DFT results

r²SCAN+rVV10 run on 0.5 ML O/W(110) in the (2×1) phase with O in threefold hollows, reaction HfCl4 → HfCl3* + Cl* (dissociative adsorption), in-plane supercell area 1.13 nm² finished: Bader atomic charge Q(W) of the reacting atom in the transition-state structure = 0.54 e, Bader atomic charge Q(O) of the reacting atom in the transition-state structure = -1.25 e, Bader atomic charge Q(Hf) of the reacting atom in the transition-state structure = 2.44 e, Bader atomic charge Q(Cl) of the reacting atom in the transition-state structure = -0.64 e